Simulation summary

[r2SCAN] tetragonal Sc4Ir3Pd (P4/mmm): width of the hyperbolic frequency range = 0.00 eV, mean imaginary part of the interband dielectric function from 800 to 2500 nm = 42